Task: estimate the DFT-r2SCAN result for an O atom (bonded to 2 In and 2 Zn; 3.68 Å from the defect) at an O vacancy holding two H (charge 0; as two H on metals; the missing O was bonded to 2 In and 1 Ga; nearest metals Ga at 1.9 Å, In at 2.0 Å, In at 2.5 Å, Zn at 3.1 Å and Ga at 3.4 Å) in a-InGaZnO4 cooled at a rate of 3 × 10¹² K/s (remark: such values missed their lab check; a learned potential made the glass).
Answer: quadrupole coupling C_Q of ¹⁷O -1.56 MHz and field-gradient asymmetry η 0.20